Q: What does r2SCAN meta-GGA give for LaNiRhSbP [P4/nmm]?
A: The D_calc is 8.00 g/cm³.

Task: estimate the r2SCAN meta-GGA result for La2NiIr3P4 [P-4m2].
Answer: D_calc 10.2 g/cm³

Q: What does r2SCAN meta-GGA give for Hf2ZrPd3 [Cmmm]?
A: The D_calc is 11.6 g/cm³.

Task: estimate the r2SCAN meta-GGA result for Rh5PdAl6 [Immm] (remark: elastically unstable).
Answer: D_calc 8.09 g/cm³

Task: estimate the r²SCAN+rVV10 result for CsLiPaTe3 [P21/m].
Answer: D_calc 5.42 g/cm³

Task: estimate the r2SCAN meta-GGA result for Ba2Sr6Ir [Fm-3m].
Answer: D_calc 3.51 g/cm³

Task: estimate the r2SCAN meta-GGA result for Rb2KHoF6 [Fm-3m].
Answer: D_calc 4.05 g/cm³

Task: estimate the r2SCAN meta-GGA result for lanthanum lutetium oxide [R-3c].
Answer: D_calc 8.15 g/cm³

Task: estimate the r²SCAN+U result for MnSn2SbO8 [Cmmm].
Answer: D_calc 6.52 g/cm³

Task: estimate the r2SCAN meta-GGA result for CeCuAl3 [I4mm].
Answer: D_calc 4.98 g/cm³

Task: estimate the r²SCAN+U result for AgZnCo2F8 [Cmmm].
Answer: D_calc 4.99 g/cm³

Q: What does r2SCAN meta-GGA give for NiPd5 [P-62m]?
A: The D_calc is 11.3 g/cm³.

Q: What does r2SCAN meta-GGA give for La2Pd2Zn [P4/mbm] (remark: elastically unstable)?
A: The D_calc is 7.78 g/cm³.

Task: estimate the r2SCAN meta-GGA result for Sr2AgSn [Fm-3m] (remark: elastically unstable).
Answer: D_calc 5.32 g/cm³

Q: What does r2SCAN meta-GGA give for ZnPtF5 [C2/c]?
A: The D_calc is 5.97 g/cm³.

Q: What does r2SCAN meta-GGA give for UCuGe [P-6m2]?
A: The D_calc is 10.4 g/cm³.

Q: What does r2SCAN meta-GGA give for tin tungstate [P2/c]?
A: The D_calc is 6.49 g/cm³.

Q: What does r²SCAN+rVV10 give for Ba3Ge2Sb2 [Immm]?
A: The D_calc is 5.43 g/cm³.

Task: estimate the r2SCAN meta-GGA result for SnMoO4 [Cmmm].
Answer: D_calc 6.52 g/cm³

Q: What does r2SCAN meta-GGA give for BaYSn3 [Cmcm]?
A: The D_calc is 5.91 g/cm³.

Task: estimate the r²SCAN+U result for AgCrMo2O8 [P-3m1].
Answer: D_calc 4.54 g/cm³

Q: What does r2SCAN meta-GGA give for Hf4CuGaC2 [P-6m2]?
A: The D_calc is 11.5 g/cm³.

Q: What does r2SCAN meta-GGA give for V4WIr5 [P4/mmm]?
A: The D_calc is 16.1 g/cm³.

Task: estimate the r²SCAN+U result for Ba2MnRuO6 [C2/m].
Answer: D_calc 6.56 g/cm³